First-principles data

| Crystal | Case | Method | Remark | Result |
|---|---|---|---|---|
| amorphous Si3N4 with 4.3 NH2 and 4.3 NH per nm² | reaction N-H* + RuO4 → N-RuO3(OH)*, 1.16 nm² cell, gas at 10 Pa | transition-state theory on optB88-vdW//r2SCAN+rVV10 | r2SCAN+rVV10 missed its lab check on sticking probabilities; a lower path may exist; a spin crossing wasn't calculated; an electron probably moves on adsorption; its edge-sharing tetrahedra may be unusually reactive; its electronic state is in doubt; one patch of a glass that a learned potential made; the slab has a lower form; with estimated vibrations | log10 of the first-order rate constant for reaction of the adsorbed species, in s⁻¹, at 250 °C 2.3 |
| clean Cu(111) | reaction Ru(EtCp)2 → Ru(EtCp)* + EtCp* (Ru(EtCp)2 = bis(ethylcyclopentadienyl)ruthenium) at a full inhibitor layer of butylamine (bound by BuNH2 → C4H10N* + ½ H2; 6.1 per nm²), 1.48 nm² supercell, gas pressure 10 Pa | transition-state theory on rev-vdW-DF2//r2SCAN+rVV10 | not checked against measurements; a surface atom is drawn up, over an unknown barrier; from a constrained structure, not a true saddle; its electronic state is in doubt; with estimated vibrations | log10 of the first-order rate constant for reaction of the adsorbed species, in s⁻¹, at 250 °C -26.8 |
| H-terminated Si(110) (one H per top-layer Si atom) | reaction Si-H* + SiMe3(NMe2) → Si-NMe2* + SiHMe3 (SiMe3(NMe2) = (dimethylamino)trimethylsilane), 1.25 nm² supercell, gas pressure 10 Pa | transition-state theory on HSE06-D3(BJ)//r2SCAN+rVV10 | r2SCAN+rVV10 missed its lab check on sticking probabilities; with estimated vibrations | log10 of the first-order rate constant for reaction of the adsorbed species, in s⁻¹, at 250 °C -12.7 |
| clean W(110) | reaction [S]* + SiH2I2 → I* + [S]SiH2I* at a full inhibitor layer of butanethiol (bound by BuSH → C4H9* + S* + ½ H2; 2.7 per nm²), 1.48 nm² supercell, gas pressure 10 Pa | transition-state theory on optB88-vdW//r2SCAN+rVV10 | not checked against measurements; with estimated vibrations | log10 of the first-order rate constant for reaction of the adsorbed species, in s⁻¹, at 400 °C 8.4 |
| bare Ru(10-10) | reaction SiMe3(NMe2) → SiMe3* + NMe2* (SiMe3(NMe2) = (dimethylamino)trimethylsilane), 0.92 nm² cell, gas at 10 Pa | transition-state theory on optB88-vdW//r2SCAN+rVV10 | r2SCAN+rVV10 missed its lab check on sticking probabilities; its electronic state is in doubt; r2SCAN+rVV10's magnetism here may be an artefact; with estimated vibrations | log10 of the first-order rate constant for reaction of the adsorbed species, in s⁻¹, at 250 °C 1.6 |
| a-SiO2 slab with 4.1 surface OH per nm² | reaction [C2H3O2]* + Hf(NO3)4 → NO3* + [C2H3O2]Hf(NO3)3 at a full inhibitor layer of acetic acid (bound by AcOH + OH* → C2H3O2* + H2O; 3.4 per nm²), less one molecule per cell,, 1.45 nm² supercell, gas pressure 10 Pa | transition-state theory on HSE06-D3(BJ)//r2SCAN+rVV10 | not checked against measurements; one patch of a glass that a learned potential made; the slab has a lower form; with estimated vibrations | log10 of the first-order rate constant for reaction of the adsorbed species, in s⁻¹, at 250 °C -8.7 |
| Cu2O(100) with a bridging OH density of 5.6 nm⁻², as a model of the native oxide on Cu | reaction H2 → H* + H*, 1.43 nm² supercell, gas pressure 10 Pa | transition-state theory on optB88-vdW//r2SCAN+rVV10 | r2SCAN+rVV10 missed its lab check on barriers; a higher saddle may lie on the way; a lower path may exist; with estimated vibrations | log10 of the first-order rate constant for reaction of the adsorbed species, in s⁻¹, at 250 °C -4.3 |
| a-Al2O3 slab with 7.2 surface OH per nm² | reaction SiMe3(NMe2) → SiMe3* + NMe2* (SiMe3(NMe2) = (dimethylamino)trimethylsilane), 1.11 nm² supercell, gas pressure 10 Pa | transition-state theory on HSE06-D3(BJ)//r2SCAN+rVV10 | r2SCAN+rVV10 missed its lab check on sticking probabilities; one patch of a glass that a learned potential made; the slab has a lower form; with estimated vibrations | log10 of the first-order rate constant for reaction of the adsorbed species, in s⁻¹, at 250 °C -0.4 |
| a-HfO2 slab with 6.7 surface OH per nm² | reaction triazole → C2H2N3* + H* (by N-H scission; triazole = 1,2,4-triazole), 1.19 nm² supercell, gas pressure 10 Pa | transition-state theory on ωB97M-V//r2SCAN+rVV10 | r2SCAN+rVV10 missed its lab check on sticking probabilities; one patch of a glass that a learned potential made; with estimated vibrations | log10 of the first-order rate constant for reaction of the adsorbed species, in s⁻¹, at 250 °C 8.8 |
| bare TiN(100) | reaction MoO2Br2 → MoO2Br* + Br* at a full inhibitor layer of butanethiol (bound by BuSH → C4H9S* + ½ H2; 5.6 per nm²), less one molecule per cell,, 1.78 nm² cell, gas at 10 Pa | transition-state theory on optB88-vdW//r2SCAN+rVV10 | not checked against measurements; from a constrained structure, not a true saddle; its electronic state is in doubt; the inhibitors move aside, over an unknown barrier; the reference layer relaxed to a lower form; the top may be a constrained point on the way into the layer; with estimated vibrations | log10 of the first-order rate constant for reaction of the adsorbed species, in s⁻¹, at 400 °C 8.1 |
| hydroxylated m-ZrO2(-111) with 4.5 bridging OH/nm² | reaction O-H* + MoCp2H2 → O-MoH(C5H5)2* + H2 (MoCp2H2 = bis(cyclopentadienyl)dihydridomolybdenum), 1.33 nm² supercell, gas pressure 10 Pa | transition-state theory on HSE06-D3(BJ)//r2SCAN+rVV10 | r2SCAN+rVV10 missed its lab check on sticking probabilities; includes a rearrangement of the surface; with estimated vibrations | log10 of the first-order rate constant for reaction of the adsorbed species, in s⁻¹, at 250 °C -7.6 |
| amorphous MoO3 surface bearing 4.1 OH groups per square nanometer, a model of the native oxide on Mo metal | reaction MoCl5 → MoCl4* + Cl* at a full inhibitor layer of aniline (bound by aniline + OH* → C6H6N* + H2O; 2.7 per nm²), 1.46 nm² supercell, gas pressure 10 Pa | transition-state theory on HSE06-D3(BJ)//r2SCAN+rVV10 | not checked against measurements; a structure isn't fully relaxed; from a constrained structure, not a true saddle; one patch of a glass that a learned potential made; with estimated vibrations | log10 of the first-order rate constant for reaction of the adsorbed species, in s⁻¹, at 400 °C 11.1 |